Simulation summary

We ran r2SCAN+rVV10 on the etch step (*Si)SiF3 + H2O(g) → *SiH + SiF3(OH)(g) (H2O breaking the last Si-Si back bond; once the site has reacted with 2 F2) on (2×1) Si(100) with one fluorine atom chemisorbed on each atom of the surface dimers (1.18 nm² surface cell) and found that its zero-point correction to the adsorption energy before reaction is 0.08 eV.
We ran r2SCAN+rVV10 on the etch step (*N)3SiF + HCl(g) → (*N)2SiClF + *NH (HCl breaking the Si-N back bond) on amorphous Si3N4 with 4.3 F and 4.3 NH per nm² (at the Si that starts bonded to F at 1.58, N at 1.73, N at 1.77 and N at 1.80 Å, whose 1.77 Å bond breaks, 1.16 nm² cell) (remark: one patch of a glass that a learned potential made; one site of one small amorphous model; the surface is metastable, as it has a lower form) and found that its zero-point correction to the adsorption energy before reaction is 0.05 eV.
We ran r2SCAN+rVV10 on the ligand transfer Cl* + Hhfac → hfac* + HCl, which hands hfac to a top Mg atom (originally bonded to 5 Cl) on MgCl2(10-14) (1.56 nm² cell) and found that its zero-point correction to the adsorption energy before reaction is 0 eV and its zero-point correction to the reaction energy (from the separated reactants to the separated products) is -0.16 eV.
We ran r2SCAN+rVV10 on the etch step *HfF2 + *O + HF(g) → *HfF2-F + *O-H (HF splitting its H-F bond; once the site has reacted with 2 HF) on bare monoclinic HfO2(-111) (1.31 nm² cell) and found that its zero-point correction to the adsorption energy before reaction is 0.06 eV.
When the etch step *ZrF2 + *O + HF(g) → *ZrF2-F + *O-H (HF splitting its H-F bond; once the site has reacted with 2 HF) on bare monoclinic ZrO2(-111) (1.33 nm² cell) is calculated with r2SCAN+rVV10, the zero-point correction to the adsorption energy before reaction is 0.07 eV.
We ran r2SCAN+rVV10 on the etch step SF4(g) → F (on 1 Mg) + SF3 (on 2 Mg and 1 O) (SF4 breaking its S-F bond) on clean MgO(100) surface (1.41 nm² surface cell) (remark: the path starts from an adduct) and found that its zero-point correction to the adsorption energy before reaction is 0.01 eV.
We ran r2SCAN+rVV10 on the ligand transfer F* + Sn(acac)2 → acac* + SnF(acac), which hands acac to a top In atom (originally bonded to 6 F) on InF3 (01-12) (1.17 nm² surface cell) (remark: crowded by its periodic images) and found that its zero-point correction to the adsorption energy before reaction is 0 eV.
We ran r2SCAN+rVV10 on the etch step *Ga + *NH2 + HF(g) → *Ga-F + NH3(g) (HF turning NH2 into NH3) on GaN(10-10) with coadsorbed NH2 (one on each surface Ga) and H (one on each surface N) (0.99 nm² surface cell) and found that its zero-point correction to the adsorption energy before reaction is 0.05 eV and its zero-point correction to the reaction energy (from the separated reactants to the separated products) is 0.03 eV.
When the etch step *Ru + *OH + HF(g) → *Ru-F + H2O(g) (HF turning OH into H2O; once the site has reacted with 1 HF) on Ru(0001), with a quarter layer of O in hcp hollows (2×2) (1.01 nm² cell) is calculated with r2SCAN+rVV10, the zero-point correction to the adsorption energy before reaction is 0.05 eV and the zero-point correction to the reaction energy (from the separated reactants to the separated products) is 0.00 eV.
When the etch step H(g) → H (on its neighbour Ge), with none of the surface's bonds parted (the first reaction of H• near the Ge-Ge back bond of (*Ge)3GeCl) on Ge(111) whose top-layer Ge atoms each carry one Cl (1.25 nm² surface cell) is calculated with r2SCAN+rVV10, the zero-point correction to the adsorption energy before reaction is 0.03 eV and the zero-point correction to the reaction energy (from the separated reactants to the product) is 0.15 eV.
When the reaction Ga(CH3)3(g) → Ga(CH3)2* + CH3* (dissociative adsorption; Ga(CH3)2 goes to the N atom and CH3 to the Al atom) at two bonded surface atoms (bare Al and bare N) on clean AlN(11-20) (1.07 nm² cell) is calculated with r2SCAN+rVV10, the zero-point correction to the adsorption energy before reaction is 0.09 eV.
We ran r2SCAN+rVV10 on the reaction NH3(g) + CH3* → NH2* + CH4(g) (exchange with a surface group; the molecule's H atom bonds to the surface group's C atom, and the rest of the molecule stays on the surface) at a surface Ga atom on otherwise bare Al0.5Ga0.5N(10-10) (H adsorbed on a neighbouring N atom, 1.27 nm² slab cell) (remark: one random arrangement of the alloy) and found that its zero-point correction to the adsorption energy before reaction is 0.11 eV and its zero-point correction to the reaction energy (from the separated reactants to the separated products) is 0.00 eV.
We ran r2SCAN+rVV10 on the etch step NF3(g) → F (on 1 Ir) + NF2 (on 1 Ir) (NF3 breaking its N-F bond) on clean IrO2(110) (1.20 nm² surface cell) and found that its zero-point correction to the adsorption energy before reaction is 0.06 eV.
We ran r2SCAN+rVV10 on the reaction O-H* + BCl3 → O-BCl2* + HCl (first ligand exchange) on hydroxylated (101) surface of α-cristobalite SiO2, 4.9 OH nm⁻², all single silanols (1.63 nm² surface cell) and found that its zero-point correction to the adsorption energy before reaction is 0.04 eV.
When the reaction AlMe3 → AlMe2* + Me* (dissociative adsorption) on bare Mo(110) (1.12 nm² cell) is calculated with r2SCAN+rVV10, the zero-point correction to the adsorption energy before reaction is -0.01 eV and the zero-point correction to the reaction energy (from the separated reactants to the product) is -0.01 eV.
When the reaction B(CH3)3(g) → B(CH3)2* + CH3* (dissociative adsorption) at two neighbouring atoms of a step's edge (bare C and bare C) on H-covered 4H-SiC(0001) with bilayer steps, apart from the reacting sites (2.62 nm² surface cell) is calculated with r2SCAN+rVV10, the zero-point correction to the adsorption energy before reaction is 0.00 eV and the zero-point correction to the reaction energy (from the separated reactants to the product) is 0.08 eV.
We ran r2SCAN+rVV10 on the etch step (*Si)2(*SiH)GeH + H2O2(g) → (*Si)(*SiH)GeH(OH) + *Si(OH) (H2O2 breaking the Ge-Si back bond) on Si0.5Ge0.5(100) 2×1 with a single H bonded to each dimer atom (initial Ge site coordination: 1 H at 1.54 Å + 3 Si at 2.40/2.41/2.44 Å, A_cell = 1.22 nm²) (remark: one random arrangement of the alloy) and found that its zero-point correction to the adsorption energy before reaction is 0.03 eV and its zero-point correction to the reaction energy (from the separated reactants to the product) is 0.05 eV.
When the reaction N-H* + Hf(NMe2)4 → N-Hf(NMe2)3* + HNMe2 (first ligand exchange) on TiN(111), with a full layer of NH in the places of the next N (0.93 nm² surface cell) is calculated with r2SCAN+rVV10, the zero-point correction to the adsorption energy before reaction is 0.00 eV and the zero-point correction to the reaction energy (from the separated reactants to the separated products) is 0.06 eV.
When the reaction Si2H6(g) → Si2H5* + H* (dissociative adsorption; Si2H5 goes to the Sb atom and H to the Si atom) at the two atoms of one dimer (bare Si and bare Sb) on clean Si(001)-(2×1) surface (2.36 nm² surface cell) is calculated with r2SCAN+rVV10, the zero-point correction to the adsorption energy before reaction is 0.02 eV.
When the ligand transfer Cl* + HI → I* + HCl, which hands I to a top Ni atom (originally bonded to 5 Cl) on NiCl2 (10-14) (1.44 nm² surface cell) is calculated with r2SCAN+rVV10, the zero-point correction to the adsorption energy before reaction is 0.03 eV and the zero-point correction to the reaction energy (from the separated reactants to the separated products) is 0.02 eV.
We ran r2SCAN+rVV10 on the reaction Al(CH3)3(g) → Al(CH3)2* + CH3* (dissociative adsorption; Al(CH3)2 goes to the As atom and CH3 to the Ga atom) at a threefold atom at the trench's edge and the dimer atom that it bears (bare Ga and bare As) on GaAs(001)-β2(2×4), clean (2.55 nm² surface cell) and found that its zero-point correction to the adsorption energy before reaction is 0.07 eV and its zero-point correction to the reaction energy (from the separated reactants to the product) is 0.06 eV.
When the etch step CHF3(g) → CHF2 (on 1 Si) + F (on 1 Si) (CHF3 breaking its C-F bond) on NiSi(010) surface without adsorbates (Pnma indexing, shortest axis b) (1.13 nm² surface cell) is calculated with r2SCAN+rVV10 (remark: the surface is metastable, as it has a lower form), the zero-point correction to the adsorption energy before reaction is 0.01 eV and the zero-point correction to the reaction energy (from the separated reactants to the product) is -0.02 eV.
When the reaction SiH4(g) → SiH3* + H* (dissociative adsorption; SiH3 goes to the In adatom and H to the In rest atom) at an adatom and the nearest rest atom (bare In and bare In) on clean In-adatom InN(0001)-(2×2) surface (1.30 nm² surface cell) is calculated with r2SCAN+rVV10, the zero-point correction to the adsorption energy before reaction is 0.02 eV.
When the reaction O-H* + ZnMe2 → O-ZnMe* + CH4 (first ligand exchange) on hydroxylated wurtzite ZnO(0001), with 5.6 bridging OH per nm² (1.08 nm² cell) is calculated with r2SCAN+rVV10 (remark: the polar slab has an unscreened field), the zero-point correction to the adsorption energy before reaction is 0.05 eV and the zero-point correction to the reaction energy (from the separated reactants to the separated products) is 0.02 eV.
When the ligand transfer O* + Hacac → O-H* + acac*, which hands acac to a top Al atom (originally bonded to 3 O) on pristine amorphous Al2O3 surface (1.11 nm² surface cell) is calculated with r2SCAN+rVV10 (remark: one patch of a glass that a learned potential made), the zero-point correction to the adsorption energy before reaction is 0.07 eV and the zero-point correction to the reaction energy (from the separated reactants to the product) is 0.08 eV.
We ran r2SCAN+rVV10 on the etch step CCl4(g) → CCl3 (on 1 Ga and 1 O) + Cl (on 2 Zn) (CCl4 breaking its C-Cl bond) on bare amorphous InGaZnO4 (1.16 nm² cell) (remark: one patch of a glass that a learned potential made) and found that its zero-point correction to the adsorption energy before reaction is 0.02 eV and its zero-point correction to the reaction energy (from the separated reactants to the product) is 0.04 eV.
We ran r2SCAN+rVV10 on the etch step HBr(g) → Br (on 1 Zn) + H (on 1 S) (HBr splitting its H-Br bond, starting over Zn and S) on bare zinc-blende ZnS(110) (1.22 nm² surface cell) and found that its zero-point correction to the adsorption energy before reaction is 0.03 eV and its zero-point correction to the reaction energy (from the separated reactants to the product) is 0.03 eV.
When the reaction Hf(NMe2)4 → Hf(NMe2)3* + NMe2* (dissociative adsorption) on monolayer h-BN (1.35 nm² cell) is calculated with r2SCAN+rVV10, the zero-point correction to the adsorption energy before reaction is 0.01 eV.
We ran r2SCAN+rVV10 on the reaction O-H* + Hf(NEtMe)4 → O-Hf(NEtMe)3* + HNEtMe (first ligand exchange) on hydroxylated hexagonal La2O3(0001) surface with 10.0 OH/nm² (1.20 nm² surface cell) and found that its zero-point correction to the adsorption energy before reaction is 0.03 eV and its zero-point correction to the reaction energy (from the separated reactants to the separated products) is 0.06 eV.
When the etch step CF4(g) → CF3 (on 1 Si and 1 Ti) + F (on 1 Ti) (CF4 breaking its C-F bond) on bare C54-TiSi2(001) (1.57 nm² surface cell) is calculated with r2SCAN+rVV10 (remark: the surface is metastable, as it has a lower form), the zero-point correction to the adsorption energy before reaction is 0.01 eV and the zero-point correction to the reaction energy (from the separated reactants to the product) is -0.05 eV.
We ran r2SCAN+rVV10 on the reaction GeH4(g) + H* → GeH3* + H2(g) (exchange with a surface group; the molecule's Ge atom gives one of its own H atoms to the leaving group, and takes the surface's) at a surface Si atom on H-covered Si0.75Ge0.25(001) 2×1 surface, epitaxially strained by −1.0% to match Si (2.36 nm² surface cell) (remark: one random arrangement of the alloy) and found that its zero-point correction to the adsorption energy before reaction is 0.03 eV.
We ran r2SCAN+rVV10 on the reaction Hf(NMe2)4 → Hf(NMe2)3* + NMe2* (dissociative adsorption) on bare Rh(111) facet (0.99 nm² surface cell) (remark: r2SCAN+rVV10's magnetism here may be an artefact) and found that its zero-point correction to the adsorption energy before reaction is 0.01 eV and its zero-point correction to the reaction energy (from the separated reactants to the product) is 0.00 eV.